r2SCAN meta-GGA predicts that the (110) surface of Nb8W2Mo (space group C2/m) (8.5 Å film) has an electron work function of 3.86 eV.
DFT-LDA gives the (100) surface of Rh2In5 (space group C2/m) (13.2 Å film) an electron work function of 4.39 eV.
DFT (PBEsol) predicts that a cubic V4SbSe8(0 0 1) slab (space group F-43m, #216) (15.3 Å thick) has an electron work function of 4.70 eV.
HSE06 hybrid DFT predicts that an As dopant on a S site (As_S) (next to 1 Hf and 2 Zr) in a sheet of HfZrTaS6 (1 in every 18 substituted) (remark: doubtful) has an electron work function of 5.33 eV.
rev-vdW-DF2 gives a sheet of MnCoS2 (space group P-4m2) (2 layers) an electron work function of 5.09 eV.
HSE06 hybrid DFT predicts that a thin film exposing the (100) face of Sc2Te (approx. thickness 8 Å, Al instead of the outermost Sc) has an electron work function of 3.41 eV.
HSE06 hybrid DFT gives the (110) surface of IrRhGe4 (space group I41/amd) (8.3 Å film) an electron work function of 4.68 eV.
rev-vdW-DF2 predicts that the (010) surface of Sr5Ca (space group Pmmn) (6.2 Å film) has an electron work function of 2.50 eV.
As measured, Nb3B2 (P4/mbm) has a work function of 3.37 eV (298 K). r2SCAN meta-GGA gives a tetragonal Nb3B2(1 0 1) slab (space group P4/mbm, #127) (8.7 Å thick) an electron work function of 3.75 eV.
HSE06 hybrid DFT gives an orthorhombic Nb6Mo5Mn(0 0 1) slab (space group Immm, #71) (13.4 Å thick) an electron work function of 4.62 eV.
SCAN+rVV10 gives a tetragonal V4MoIr5(1 0 1) slab (space group P4/mmm, #123) (10.8 Å thick) an electron work function of 4.55 eV.
BLYP gives a neutral missing Se atom (v_Se) (next to 3 Ni) in a sheet of IrNi3Se8 (calculated in a cell of 36 atoms) (remark: doubtful) an electron work function of 4.97 eV.
DFT (PBEsol) predicts that an orthorhombic RuN2(1 0 0) slab (space group Pnnm, #58) (10.2 Å thick) has an electron work function of 4.56 eV.
r2SCAN meta-GGA predicts that a (11-20) film of BaLaPd2Ga2 (about 9 Å thick, with Pb for the outermost Ga) has an electron work function of 3.43 eV.
DFT-LDA gives a cubic ScNiSn(1 1 0) slab (space group F-43m, #216) (8.6 Å thick) an electron work function of 3.67 eV.
r2SCAN+D3(BJ) gives a tetragonal Ga2Al(0 0 1) slab (space group P4/mmm, #123) (18.4 Å thick) an electron work function of 4.34 eV.